DFT results

compound & case & functional & remark & thermochemical threshold at 0 K [eV] \\
\hline
the gas-phase dissociative ionization e⁻ + GeBr → Ge⁺ + Br + 2 e⁻ & - & CCSD(T)//ωB97X-D3(BJ) & not checked against measurements & 11.21 \\
gas-phase ion-pair formation e⁻ + HNMe2 → CH2NHMe⁺ + H⁻ + e⁻ & parent molecule: dimethylamine & ωB97M-V//ωB97X-D3(BJ) & not checked against measurements & 8.92 \\
dissociative electron ionisation of an isolated SnCl(NH2)2 molecule giving neutral Sn(NH2)2, Cl⁺ and 2 outgoing electrons & - & B2GP-PLYP-D3(BJ)//ωB97X-D3(BJ) & not checked against measurements & 14.87 \\
the gas-phase dissociative electron attachment e⁻ + SnH3(NiPr2) → SnH3 + NiPr2⁻ & - & r2SCAN-D4//ωB97X-D3(BJ) & not checked against measurements & 1.53 \\
dissociative electron ionisation of an isolated IrCl3(NH2) molecule giving neutral IrCl2(NH2), Cl⁺ and 2 outgoing electrons & - & B2GP-PLYP-D3(BJ)//ωB97X-D3(BJ) & not checked against measurements; spin-contaminated & 15.04 \\
gas-phase ion-pair formation e⁻ + Zn(EtCp)2 → Zn(EtCp)⁺ + EtCp⁻ + e⁻ & - & ωB97M-V//ωB97X-D3(BJ) & not checked against measurements & 8.17 \\
I atom elimination from InF2I upon gas-phase electron capture to leave the InF2⁻ anion & - & r2SCAN-D4//ωB97X-D3(BJ) & not checked against measurements & -0.50 \\
the gas-phase dissociative electron attachment e⁻ + Te(CF3) → Te + CF3⁻ & - & PBE0-D3(BJ)//ωB97X-D3(BJ) & not checked against measurements & 0.61 \\